crystal  system  functional  remark  result
wurtzite CoO(0001) with 5.7 bridging OH per nm² (a model of cobalt's native oxide)  reaction Ru(tmm)(CO)3 → C7H5O3Ru* + H* (by C-H scission, and then H2O leaves to the gas; Ru(tmm)(CO)3 = tricarbonyl(trimethylenemethane)ruthenium) at a full inhibitor layer of aniline (bound by aniline + OH* → C6H6N* + H2O; 3.6 per nm²), less one molecule per cell,, 1.40 nm² cell  r2SCAN+rVV10  an unconfirmed saddle  q_B(reacting Co, TS) from Bader charge analysis 1.21 e; q_B(reacting O, TS) from Bader charge analysis -1.24 e; q_B(reacting C, TS) from Bader charge analysis -0.52 e; q_B(reacting H, TS) from Bader charge analysis 0.53 e
clean cobalt (0001) surface  reaction CoCp(CO)2 → C7H4CoO2* + H* (by C-H scission; CoCp(CO)2 = dicarbonyl(cyclopentadienyl)cobalt), simulation cell cross-section 0.84 nm²  r2SCAN+rVV10  -  q_B(reacting Co, TS) from Bader charge analysis 0.12 e; q_B(reacting C, TS) from Bader charge analysis -0.27 e; q_B(reacting H, TS) from Bader charge analysis -0.09 e
methylated amorphous SiO2 (a model of SiOCH), with 2.8 Si-CH3 and 1.4 OH per nm², carrying the product of O-H* + CoCp2 → O-Co(C5H5)* + CpH  reaction Co(C5H5)* + H2 → CoH* + CpH, 1.45 nm² cell  r2SCAN+rVV10  one patch of a glass that a learned potential made; the precursor's own reaction is doubtful; the slab may have a lower form  q_B(reacting Co, TS) from Bader charge analysis 0.89 e